DFT results

intermetallic Ru<sub>2</sub>Al<sub>3</sub> [I4/mmm], sulfur in an interstitial position (S<sub>i</sub>), energetically preferred site, S with 2 Al and 4 Ru neighbors, referenced to S<sub>2</sub> gas; r2SCAN+rVV10 on rescaled r2SCAN geometries (remark: not checked against measurements); dissolution energy neglecting zero-point vibrations: 1.51 eV; zero-point-corrected dissolution energy (zero-point term from r²SCAN): 1.56 eV
amorphous ZrSiO4, one triplet O2 molecule, at one cell's lowest site, centred 2.52 Å from the nearest atom of the undisturbed glass, closest contact O to O 2.63 Å; r2SCAN on r2SCAN+rVV10 geometries (remark: not checked against measurements; a learned potential made the glass; bonds of the glass change; the search can miss sites where the gas takes an electron or reacts); incorporation energy relative to the isolated gas species (negative if bound): 0.33 eV
IrSi [Pnma], Bi on Ir's site, rich limits set by the pure elements or spontaneous vacancies, ignoring other compounds; PBEsol on r2SCAN geometries (remark: not checked against measurements); heat of solution of bulk bismuth at the Ir-rich limit: 4.22 eV; heat of solution of bulk bismuth at the Si-rich limit: 2.76 eV
Ta4N5 [I4/m], interstitial Mo; optB86b-vdW on r2SCAN geometries (remark: not checked against measurements); dissolution energy of Mo, referenced to bulk Mo: 1.75 eV
Mo<sub>3</sub>Si (trimolybdenum silicide) [Pm-3n], substitutional lithium impurity at the molybdenum site (LiMo), rich limits from the elemental reference phases or the onset of spontaneous vacancy formation, neglecting secondary compound phases; RPBE on r2SCAN geometries (remark: not checked against measurements); heat of solution of bulk lithium at the Mo-rich limit: 1.12 eV; heat of solution of bulk lithium at the Si-rich limit: 0.71 eV
extra Ir atom in PSG with P:Si = 1:8, charge q = -1, E<sub>F</sub> − E<sub>VBM</sub> = E<sub>g</sub>/2, mean of the per-cell minimum-energy sites; DD-PBE0 on r2SCAN geometries (remark: not checked against measurements; the glass is a bond-switching model); E<sub>sol</sub> (ref. free Ir atom): -0.03 eV
CuAl<sub>2</sub> (copper dialuminide) [I4/mcm], substitutional rhenium impurity at the aluminum site (ReAl); PBEsol on r2SCAN geometries (remark: not checked against measurements); Re impurity formation energy, referenced to bulk Re and bulk Al: 1.17 eV
Ni<sub>2</sub>Si (dinickel silicide) [Pnma], substitutional germanium impurity at the nickel site (GeNi), lowest of the nonequivalent sites, elemental-reference or zero-vacancy-energy bounds for the rich limits, equilibrium with other compounds disregarded; optB86b-vdW on r2SCAN geometries (remark: not checked against measurements); heat of solution of bulk germanium at the Ni-rich limit: 2.50 eV; heat of solution of bulk germanium at the Si-rich limit: 1.69 eV
Ni2Al3 [P-3m1], Na on Ni's site, rich limits set by the pure elements or spontaneous vacancies, ignoring other compounds; optB86b-vdW on r2SCAN geometries (remark: not checked against measurements); heat of solution of bulk sodium at the Ni-rich limit: 3.98 eV; heat of solution of bulk sodium at the Al-rich limit: 2.44 eV
TaSi<sub>2</sub> (tantalum disilicide) [P6<sub>2</sub>22], substitutional yttrium impurity at the tantalum site (YTa); PBEsol on r2SCAN geometries (remark: not checked against measurements); Y impurity formation energy, referenced to bulk Y and bulk Ta: 1.36 eV
amorphous HfAl<sub>2</sub>O<sub>5</sub> with one added W atom, charge q = +1, E<sub>F</sub> − E<sub>VBM</sub> = E<sub>g</sub>/2, mean of the per-cell minimum-energy sites; r2SCAN+rVV10 on r2SCAN geometries (remark: not checked against measurements; a learned potential made the glass; the glass settled further in some cells); E<sub>sol</sub> (ref. bulk W): 4.07 eV; E<sub>sol</sub> (ref. free W atom): -4.28 eV
amorphous Ni<sub>50</sub>Zr<sub>50</sub> with one added Ta atom, initially placed in the largest voids and relaxed, averaged over sites; RPBE on r2SCAN geometries (remark: not checked against measurements; a learned potential made the glass); E<sub>sol</sub> (ref. bulk Ta): 0.66 eV; solution energy at the saddle point of the lowest-barrier hop, relative to bulk Ta: 1.88 eV
NbN [P-6m2], interstitial Rh; optB86b-vdW on r2SCAN geometries (remark: not checked against measurements); dissolution energy of Rh, referenced to bulk Rh: 9.94 eV
WN (tungsten mononitride) [Pm-3m], O at a vacancy trap on the N sublattice, relative to the defect-free crystal, O adjacent to 4 W, H<sub>2</sub>O as O source and H<sub>2</sub> as by-product, pure N as reservoir for the removed N; r2SCAN+rVV10 on rescaled r2SCAN geometries (remark: not checked against measurements); dissolution energy neglecting zero-point vibrations: 0.33 eV; zero-point-corrected dissolution energy (zero-point term from r²SCAN): 0.11 eV
RhSi [Pnma], Ru on Rh's site; RPBE on r2SCAN geometries (remark: not checked against measurements); Ru impurity formation energy, referenced to bulk Ru and bulk Rh: 0.49 eV
TiB2 [P6/mmm], F trapped at a vacancy of B, F next to 3 Ti and 4 B, including the vacancy's formation, F taken from HF with release of H2, removed B referred to the pure element; PBEsol on rescaled r2SCAN geometries (remark: not checked against measurements); dissolution energy neglecting zero-point vibrations: 6.55 eV; zero-point-corrected dissolution energy (zero-point term from r²SCAN): 6.52 eV